monoclinic LaCoC2 (Cc), (010) surface plane, 10.8 Å film
functional: MACE-MPA-0 (machine-learned potential)
surface energy: 1.29 J/m2

MgZr2Ti (P4/mmm), (110) surface, 8.5 Å film
functional: SOGGA
remark: doubtful: it includes the strain energy of another functional's geometry
surface energy: 1.71 J/m2

orthorhombic Ba2SrPd (Immm), (010) surface plane, 12.1 Å film
functional: HSE
remark: doubtful: it includes the strain energy of another functional's geometry
surface energy: 0.35 J/m2

tetragonal TiMo2Ga2 (P4/mbm), (101) surface plane, 9.1 Å film
functional: HSE
remark: doubtful: it includes the strain energy of another functional's geometry
surface energy: 2.48 J/m2

monoclinic CsMgTlTe2 (C2/m), (010) surface plane, 9.4 Å film
functional: r²SCAN
remark: doubtful: it includes the strain energy of another functional's geometry
surface energy: 0.25 J/m2

Hf5Co4Pd (P4/mmm), (110) surface, 8.8 Å film
functional: PET-OMat-S (machine-learned potential)
surface energy: 1.40 J/m2

monoclinic PbSeO4, (001) surface plane, 10.5 Å film
functional: r2SCAN+rVV10
surface energy: 0.43 J/m2

tetragonal MgZnO2 (P-4m2), (100) surface plane, 14.6 Å film
functional: SevenNet-l3i5+D3(BJ) (machine-learned potential)
surface energy: 1.41 J/m2

tetragonal V3W3N4 (P4mm), (110) surface plane, 4.1 Å film
functional: GGA-PBEsol
surface energy: 1.65 J/m2

Ca2CdAs2 (Cmc21), (010) surface, 16.2 Å film
functional: GAM
remark: doubtful: it includes the strain energy of another functional's geometry
surface energy: 0.61 J/m2

orthorhombic BaScAgS2Se (Cmcm), (110) surface plane, 3.8 Å film
functional: r²SCAN
surface energy: 0.62 J/m2

monoclinic Ti2CoIn (C2/m), (100) surface plane, 6.2 Å film
functional: HSEsol
remark: doubtful: it includes the strain energy of another functional's geometry
surface energy: 1.86 J/m2

orthorhombic ScRhSi3 (Cmmm), (100) surface plane, 5.9 Å film
functional: r²SCAN
surface energy: 1.60 J/m2

cubic Cs2RbAsF6 (Fm-3m), (110) surface plane, 10.0 Å film
functional: HISS+SOC
remark: doubtful: it includes the strain energy of another functional's geometry
surface energy: 0.20 J/m2

SrGa2Al (Pnma), (001) surface, 11.4 Å film
functional: WC
remark: doubtful: it includes the strain energy of another functional's geometry
surface energy: 0.93 J/m2

tetragonal TaNb7 (I4/mmm), (100) surface plane, 6.9 Å film
functional: r2SCAN+SOC
remark: doubtful: it includes the strain energy of another functional's geometry
surface energy: 2.28 J/m2

tetragonal CaMn4Ge6 (I-42m), (001) surface plane, 13.1 Å film
functional: MACE-MPA-0 (machine-learned potential)
surface energy: 1.17 J/m2

tetragonal Y2ZrP3 (I4/mmm), (100) surface plane, 3.9 Å film
functional: HSE
remark: doubtful: it includes the strain energy of another functional's geometry
surface energy: 1.36 J/m2

CaRuIrSi2 (I-4m2), (100) surface, 6.2 Å film
functional: r2SCAN+SOC
surface energy: 2.07 J/m2

PdAg5 (Cmmm), (010) surface, 12.0 Å film
functional: HSE12
remark: doubtful: it includes the strain energy of another functional's geometry
surface energy: 0.84 J/m2

Hf4C2AsS (P-6m2), (11-20) surface, 6.7 Å film
functional: optB88-vdW
remark: doubtful: it includes the strain energy of another functional's geometry
surface energy: 2.51 J/m2

tetragonal Fe3CoPt4 (P4/mmm), (110) surface plane, 5.7 Å film
functional: WC
remark: doubtful: it includes the strain energy of another functional's geometry
surface energy: 2.76 J/m2

monoclinic HgZn2Te3 (Cc), (010) surface plane, 13.2 Å film
functional: GGA-PBEsol
surface energy: 0.25 J/m2

AuSn4Sb2 (C2/m), (110) surface, 7.9 Å film
functional: r²SCAN
surface energy: 0.23 J/m2

trigonal ScHfN (P3m1), (11-20) surface plane, 8.0 Å film
functional: rMS-RPBEl
remark: doubtful: it includes the strain energy of another functional's geometry
surface energy: 1.79 J/m2

trigonal Ru3CuAl2 (P-3m1), (10-10) surface plane, 3.6 Å film
functional: GGA-PBEsol
surface energy: 2.66 J/m2

NbW (Amm2), (010) surface, 9.6 Å film
functional: r²SCAN
surface energy: 3.40 J/m2

tetragonal YZr2Zn (P4mm), (110) surface plane, 9.3 Å film
functional: r2SCAN+SOC
remark: doubtful: it includes the strain energy of another functional's geometry
surface energy: 1.31 J/m2

In4GaAs4Sb (Cm), (010) surface, 8.6 Å film
functional: r²SCAN
surface energy: 0.51 J/m2

hexagonal Co5Cu (P-6m2), (11-20) surface plane, 6.2 Å film
functional: HISS
remark: doubtful: it includes the strain energy of another functional's geometry
surface energy: 1.10 J/m2

Sc2SbSe (Pnma), (100) surface, 16.9 Å film
functional: optPBE-vdW
remark: doubtful: it includes the strain energy of another functional's geometry
surface energy: 1.24 J/m2

tetragonal V4Rh4Co (I4/mmm), (001) surface plane, 7.3 Å film
functional: GGA-PBEsol
surface energy: 2.98 J/m2